DFT results

tetragonal ordered Ba0.5Ca0.5S (P4/mmm, tetragonal) was studied in DFT-PBEsol, where its incompressibility equals 52 GPa.
tetragonal B3N2P (I-4m2, tetragonal) (+2% biaxial strain in the (100) plane) was studied in DFT-PBEsol, where its incompressibility equals 240 GPa.